Within EAM (force field), Ta2TiMo9 (Immm) is found to have a transverse sound velocity v_t of the polycrystalline aggregate of 3.101 km/s and a θ_D from elastic constants of 408.7 K.

Within DFT (PBEsol), LaAuInGe2 (I-4m2) is found to have an enthalpy of formation of -0.49 eV/atom.

Within DFT (r2SCAN), LaPdIn2Si (Imm2) is found to have a V/N of 22.2 Å³ per atom.

Within hybrid DFT (HSE06), NaSr2AsO (P4/mmm) is found to have a computed bandgap energy of 1.20 eV.